Simulation summary

We ran TASK on In-site Ti with added H close to the a-HfO2/a-In2O3 interface (at a depth of 3.0 Å in amorphous In2O3 from interface 1) (remark: one site in one model; the glass itself may hold the carrier; the same calculation in HSE06 missed its lab check) and found that its Fermi level above the amorphous In2O3 VBM at which charge states +4 and +2 have equal formation energy is 0.44 eV.